Simulation summary

DFT-PBEsol predicts that a (100)-oriented surface of MnPtCu₂ (space group I4/mmm) (film thickness 7.4 Å) has a vacuum work function of 4.6 eV.

DFT-HSE06 predicts that a (11-20)-oriented surface of Sb₃Te₂ (space group R-3m) (film thickness 10.5 Å) has a vacuum work function of 4.8 eV.

DFT-r2SCAN predicts that a (11-20)-oriented film of Hf₄Sb₂AsP (≈8-Å-thick layer) has a vacuum work function of 4.2 eV.

DFT-PBEsol gives a (110)-oriented film of Ti₄AgZn (~8 Å thick, outermost Ag replaced by Au) (remark: doubtful: the cells may be in different spin or electronic states, so their differences needn't come from the stated change) a vacuum work function of 4.0 eV.

DFT-r2SCAN predicts that a (110)-oriented surface of CaPdBi (space group F-43m) (film thickness 4.7 Å) has a vacuum work function of 3.3 eV.

DFT-HSE06 predicts that a (0001)-oriented surface of Ca₂Pd₆Si (space group R-3m) (film thickness 5.0 Å) has a vacuum work function of 4.3 eV.

DFT-r2SCAN gives a (001)-oriented surface of Sc₈Ta (space group I4/mmm) (film thickness 4.5 Å) a vacuum work function of 3.0 eV.

DFT-PBEsol predicts that a (110)-oriented surface of Y₃Cu₂Al (space group P4/mmm) (film thickness 4.9 Å) has a vacuum work function of 3.2 eV.

DFT-HSE06 predicts that a (010)-oriented surface of ZrNbNiP (space group P2₁/m) (film thickness 3.6 Å) (remark: doubtful) has a vacuum work function of 3.3 eV.

SOGGA predicts that a (110)-oriented surface of Pd₂AuCu₃ (space group P4/mmm) (film thickness 8.6 Å) has a vacuum work function of 5.0 eV.

EV93 gives a (110)-oriented surface of Rh₄Co (space group I4/m) (film thickness 4.2 Å) a vacuum work function of 4.0 eV.

DFT-r2SCAN predicts that a (110)-oriented surface of ZrPd₂In (space group Fm-3m) (film thickness 9.2 Å) has a vacuum work function of 3.9 eV.

DFT-r2SCAN gives the (10-10) surface of FeCo3Pd2 (space group P-3m1) (6.8 Å film) a vacuum work function of 4.7 eV.

GAM predicts that a (101)-oriented surface of MgZr₅Zn₄ (space group P4/mmm) (film thickness 13.0 Å) has a vacuum work function of 3.7 eV.

BEEF-vdW predicts that a (100)-oriented surface of CrFe₅Ni₆ (space group C2/m) (film thickness 18.2 Å) (remark: doubtful) has a vacuum work function of 5.2 eV.

DFT (LDA) gives a (010)-oriented surface of BaPdIn (space group C2/m) (film thickness 9.5 Å) a vacuum work function of 2.7 eV.